Simulation summary

| Formula | Space group | System | Theory | Remark | Result |
|---|---|---|---|---|---|
| CHC on Mo(111) | - | cell cross-section 1.2 nm^2 | rev-vdW-DF2 | the surface itself rearranges | work function (13.3 per nm²) 4.25 eV; mean Bader charge per adsorbate (13.3 per nm²) -0.93 e |
| cubic AlRu | Pm-3m, cubic | free-standing (110) slab, 2.95 nm thick,, slab of 14 atomic layers, ordered F adlayer (7.9 atoms/nm²) on the top surface | DFT (r2SCAN) | this method missed its lab check on elements' work functions; magnetic here, unlike the bulk, perhaps spuriously | work function (mean of the top and bottom faces) 4.90 eV |
| bare Cu(111) | - | inhibitor layer of methanesulfonic acid (bound by MeSO3H → CH3SO3* + ½ H2), 1.48 nm² cell, 0.7 molecules per nm² | r2SCAN+rVV10 | - | work function 4.27 eV |
| adlayer of TaCp on N-terminated ε-TaN(10-11) | - | cell cross-section 1.12 nm^2 | rev-vdW-DF2 | - | work function (3.6 per nm²) 3.76 eV; mean Bader charge per adsorbate (3.6 per nm²) 0.65 e; work function (4.5 per nm²) 3.37 eV; mean Bader charge per adsorbate (4.5 per nm²) 0.31 e |
| pseudomorphic Al on Zn(0001) | - | 1 monolayer | r2SCAN+rVV10 | - | work function 3.93 eV; shortest distance from the first layer to substrate Zn 2.85 Å; magnitude of the top layer's Hirshfeld spin moment per atom 0.00 μB |
| atomic F adlayer on Si-terminated Mo5Si3(110) | - | cell cross-section 1.01 nm^2 | rev-vdW-DF2 | the surface itself rearranges; at best metastable in rev-vdW-DF2 | work function (15.9 per nm²) 7.07 eV; mean Bader charge per adsorbate (15.9 per nm²) -0.79 e |
| hexagonal Ru | P63/mmc, hexagonal | suspended 0.8 nm diameter [0001]-oriented nanowire, 16 atoms per period | RPBE on rescaled r2SCAN geometries | this method missed its lab check on elements' work functions | work function 4.29 eV |
| initially clean NiAl(110) after adsorption of 8.7 S atoms per nm² | - | 0.92 nm^2 surface supercell | rev-vdW-DF2//r2SCAN+rVV10 | a rebuilt layer, which a real surface needn't reach; r2SCAN+rVV10 missed its lab check on level shifts | work function 5.57 eV; change in work function from the unmodified surface 0.69 eV |
| Hf/N-terminated HfN(100) with an adlayer of F atoms | - | cell cross-section 1.03 nm^2 | rev-vdW-DF2 | the surface itself rearranges; the program warned about an electronic state; may be far too high, as forms that rebuild the surface were set aside | work function (19.5 per nm²) 6.50 eV; mean Bader charge per adsorbate (19.5 per nm²) -0.70 e |
| an adlayer of CH on Rh(211) | - | 1.07 nm² cell | rev-vdW-DF2 | - | work function (0.9 per nm²) 5.06 eV; mean Bader charge per adsorbate (0.9 per nm²) -0.39 e; work function (3.7 per nm²) 4.74 eV; mean Bader charge per adsorbate (3.7 per nm²) -0.38 e; work function (5.6 per nm²) 4.53 eV; mean Bader charge per adsorbate (5.6 per nm²) -0.39 e |
| bare TiN(100) surface | - | inhibitor layer of trichloro(propyl)silane (bound by Si(nPr)Cl3 → SiC3H7Cl2* + Cl*), inhibitor coverage 0.6 nm⁻² (molecules), 1.78 nm² cell | r2SCAN+rVV10 | its electronic state is in doubt | work function 3.57 eV |
| coherently strained Al film on bare TiC(100) | - | 2 atomic layers thick | r2SCAN+rVV10 | - | work function 4.47 eV; shortest distance from the first layer to substrate C 1.99 Å; Bader charge per atom of the first layer 0.59 e; magnitude of the top layer's Hirshfeld spin moment per atom 0.00 μB |
| an adlayer of atomic Br on Si-terminated TaSi2(10-12) | - | 1.53 nm² cell | rev-vdW-DF2 | the surface itself rearranges | work function (7.9 per nm²) 5.26 eV; mean Bader charge per adsorbate (7.9 per nm²) -0.55 e; work function (9.2 per nm²) 5.21 eV; mean Bader charge per adsorbate (9.2 per nm²) -0.55 e |
| cubic NZr | Fm-3m, cubic | free-standing (111) slab, 1.19 nm thick,, 9-atomic-layer slab with two Zr-terminated surfaces | PBEsol on rescaled r2SCAN geometries | this method missed its lab check on elements' work functions | work function 4.37 eV |
| CH3 adlayer on Si-terminated CoSi2(111) | - | cell cross-section 1.12 nm^2 | rev-vdW-DF2 | - | work function (0.9 per nm²) 4.94 eV; mean Bader charge per adsorbate (0.9 per nm²) -0.59 e |
| NiSi2 | Fm-3m | free-standing 1.55 nm thick (111) film, 15 atomic layers, both faces Si-terminated and cut 0.78 Å above the next Ni layer | DFT (r2SCAN) | this method missed its lab check on elements' work functions | work function 4.69 eV |
| cubic Al | Fm-3m, cubic | free-standing (111) slab, 1.84 nm thick,, 8-atomic-layer-thick film | RPBE on rescaled r2SCAN geometries | this method missed its lab check on elements' work functions | work function 4.02 eV |
| adlayer of MoCp on Si-terminated hexagonal MoSi2(10-11) | - | cell cross-section 1.78 nm^2 | rev-vdW-DF2 | the surface itself rearranges; at best metastable in rev-vdW-DF2; may be far too high, as forms that rebuild the surface were set aside | work function (5.6 per nm²) 3.55 eV; mean Bader charge per adsorbate (5.6 per nm²) 0.10 e |
| pseudomorphic Al/Rh(110) | - | 3 atomic layers thick | r2SCAN+rVV10 | the slab's magnetism may be an artefact | work function 4.31 eV; shortest distance from the first layer to substrate Rh 2.52 Å; Bader charge per atom of the first layer 1.81 e; magnitude of the top layer's Hirshfeld spin moment per atom 0.00 μB |
| cubic Ir | Fm-3m, cubic | free-standing (111) slab, 1.78 nm thick,, slab of 8 atomic layers, ordered N adlayer (7.8 atoms/nm²) on the top surface | DFT (r2SCAN) | this method missed its lab check on elements' work functions; the adsorbed layer is unstable against desorbing as molecules | work function (mean of the top and bottom faces) 5.93 eV |
| an adlayer of NH2 on Si/Ti-terminated C54-TiSi2(131) (axes a < b < c) | - | 1.11 nm² cell | rev-vdW-DF2 | lies above a mixture of thinner and denser layers in rev-vdW-DF2 | work function (12.7 per nm²) 2.68 eV; mean Bader charge per adsorbate (12.7 per nm²) -0.72 e |
| hexagonal NbSi2 | P6222, hexagonal | suspended 0.48 nm diameter [2-1-10]-oriented nanowire, 6 atoms per unit cell, composition Nb2Si4 | PBEsol on rescaled r2SCAN geometries | this method missed its lab check on elements' work functions; partly reconstructed from the ideal cut; counted from a Fermi level inside its gap | work function 4.34 eV |
| an adlayer of CH3O on Sc/Si-terminated ScSi(010) (axes c < a < b) | - | 1.16 nm² cell | rev-vdW-DF2 | the surface itself rearranges; the program warned about an electronic state; may be far too high, as forms that rebuild the surface were set aside | work function (10.3 per nm²) 3.00 eV; mean Bader charge per adsorbate (10.3 per nm²) -0.67 e; work function (12.0 per nm²) 3.06 eV; mean Bader charge per adsorbate (12.0 per nm²) -0.68 e |
| RuSi | Pm-3m | free-standing 1.02 nm thick (100) film, 7 atomic layers, both faces Si-terminated | PBEsol on rescaled r2SCAN geometries | this method missed its lab check on elements' work functions | work function 5.18 eV |